Computed values

With DFT (r2SCAN), we obtain for B_P (next to 4 Sc, 4 Ti and 1 Zr) in ScZrTi2P2 (I4mm) (1/10 substitution) an electronic DOS in a window of about ±0.4 eV centered on the Fermi energy of 0.766 states/eV per atom.
With DFT (LDA), we obtain for Ti2TaIr(110) surface (P4/mmm) (thickness t = 4.4 Å) (remark: doubtful: it includes the strain energy of another functional's geometry) a surface formation energy of 2.46 J/m².
With hybrid DFT (HSE06), we obtain for K2TaRuO6 (Fm-3m) (remark: not the ground state) a maximum local spin moment of 2.047 Bohr magnetons.
Calculations on Te_Se (site 1 of 3) in Hf3Sn2S7Se3 (P3m1) (1/9 substitution) with LC-ωPBE yield a computed widest gap in the density of states around EF of 5.200 eV and a computed E_LUMO − E_HOMO of 5.200 eV.
With DFT (r2SCAN), we obtain for Ti6VCrMn8 (I4/mmm) a mean atomic volume of 12.5 Å³/atom.
Calculations on Hf2Nb2Zn(110) surface (I4/mmm) (thickness t = 7.0 Å) with DFT-PBEsol yield a surface formation energy of 2.05 J/m².
With DFT (r2SCAN), we obtain for CdHg4STe4(010) surface (Imm2) (thickness t = 11.3 Å) a surface formation energy of 0.18 J/m².
With DFT-PBEsol, we obtain for Ga4Al6P5Sb5 (Cm) a bulk modulus B of 64 GPa.
With HISS, we obtain for Sr8Ag(001) surface (I4/mmm) (thickness t = 8.8 Å) (remark: doubtful) an electronic DOS in a window of about ±0.2 eV centered on the Fermi energy of 0.863 states/eV per atom.
With PET-OMat-S (machine-learned potential), we obtain for Ti12HfIn3 (Imm2) a Voigt–Reuss–Hill shear modulus of 44.25 GPa, a modulus of elasticity (Hill average) of 115.8 GPa, a highest zone-center phonon frequency of the computed cell of 253.0 1/cm, an E_mix (ref. Ti3In and Ti3Hf, both P63/mmc) of 11.65 meV/atom, a ν_VRH of 0.309 and a longitudinal sound velocity vl (polycrystalline) of 5.081 km/s.
Calculations on a neutral Ga interstitial in Sc4GaAl3N8 (Cm) (32-atom cell, from the pure elements) with PET-OMat-S (machine-learned potential) yield an E_form of 4.97 eV.
With DFT-PBEsol, we obtain for alpha′-CoFe (remark: doubtful) an electronic DOS in a window of about ±0.4 eV centered on the Fermi energy of 0.829 states/eV per atom.
Calculations on RbKBi2O4(100) surface (C2) (thickness t = 16.3 Å) with DFT (LDA) yield an electron affinity of 3.47 eV.
With hybrid DFT (HSE06), we obtain for Hf_Zr in ZrMoSi4C6 (Pmm2) (1/4 substitution) (remark: doubtful: the cell isn't fully relaxed) a substitution energy of -0.09 eV.
Calculations on Sc_Ta in TaCo2Cu (P4/mmm) (1/8 substitution) with DFT (r2SCAN) (remark: doubtful: the average over energy may be far from the value at the Fermi level itself, and can even change the other way) yield an electronic DOS in a window of about ±0.4 eV centered on the Fermi energy of 0.573 states/eV per atom.
With hybrid DFT (HSE06), we obtain for Y6Sb5Se(010) surface (C2/m) (thickness t = 12.8 Å) a computed band gap Eg of 0.00 eV.
With PET-OMat-S (machine-learned potential), we obtain for neutral V_K (14-fold site) in K3Cu3As2 (R-3m) (32-atom host supercell, chemical potentials taken from the elemental phases) an E_form of 1.00 eV.
Calculations on the (110) surface of Ba2SeTe (P4/mmm) (10.1 Å film) with HISS+SOC yield an ionization energy of 4.80 eV.
Calculations on Pb7SSe4Te2 (I4mm) with HISS yield a computed widest gap in the density of states around EF of 0.883 eV and a computed E_LUMO − E_HOMO of 0.883 eV.
With DFT (r2SCAN), we obtain for Ba_Ca (12-fold site) in SrCa8Mg4 (I4/mmm) (6.25% Ba-doped) an a of 12.10 Å, a unit-cell parameter c of 6.778 Å, an average bond length at the dopant site (12 nearest neighbors) of 3.857 Å and a volumetric strain based on volume per atom of 1.914 %.
With r²SCAN+rVV10, we obtain for MgScPtCu (F-43m) an electronic DOS in a window of about ±0.4 eV centered on the Fermi energy of 0.530 states/eV per atom.
Calculations on CsCd4P2Bi (C2/m) with optPBE-vdW yield a computed band gap Eg of 0.00 eV.
Calculations on Ru_Co in CoPd7 (C2/m) (1/4 substitution) with DFT (r2SCAN) yield an a of 5.497 Å, a b of 5.495 Å, a unit-cell parameter c of 8.256 Å, an average bond length at the dopant site (12 nearest neighbors) of 2.735 Å and a volumetric strain based on volume per atom of 0.614 %.
With DFT (r2SCAN), we obtain for the (100) surface of Pt2Ag5 (C2/m) (8.9 Å film) (remark: doubtful) an electronic DOS in a window of about ±0.2 eV centered on the Fermi energy of 0.271 states/eV per atom.
With hybrid DFT (HSE06), we obtain for Ta substituting for W (site 2 of 3) in W3MoSe3Te5 (Cm) (1 in 6) a computed widest gap in the density of states around EF of 0.759 eV and a computed E_LUMO − E_HOMO of 0.000 eV.
With r²SCAN+rVV10, we obtain for Fe substituting for Pt in HfPtSi (Pnma) (1 in 8) a net spin magnetic moment per cell of 1.963 Bohr magnetons and a maximum local spin moment of 2.150 Bohr magnetons.
Calculations on Sr2Pt2Al3 (C2/m) with DFT-PBEsol (remark: without LO-TO splitting) yield a highest phonon wavenumber at q = 0 (without LO–TO splitting) of 327 1/cm.
Calculations on SnBiSe3(010) surface (P21/m) (thickness t = 4.0 Å) with hybrid DFT (HSE06) yield a computed band gap Eg of 0.27 eV.
With MS-PBEl, we obtain for Sb_Pt in Pt2AgSe4 (I41/amd) (1/8 substitution) an electronic DOS in a window of about ±0.4 eV centered on the Fermi energy of 0.450 states/eV per atom.
Calculations on Ti5Ni3(110) surface (P4/mmm) (thickness t = 4.2 Å) with hybrid DFT (HSE06) yield an electronic DOS in a window of about ±0.2 eV centered on the Fermi energy of 0.521 states/eV per atom.
Calculations on neutral V_Ni (site 2 of 3) in PtNi5Al6 (Cmmm) (36-atom supercell) with DFT (r2SCAN) yield a mean radial displacement of the defect's first coordination shell (positive outward) of -0.053 Å and a displacement d_max of the most displaced host atom of 0.070 Å.
With hybrid DFT (HSE06), we obtain for Pt2PdCu3(110) surface (P4/mmm) (thickness t = 5.8 Å) an electronic DOS in a window of about ±0.2 eV centered on the Fermi energy of 0.352 states/eV per atom.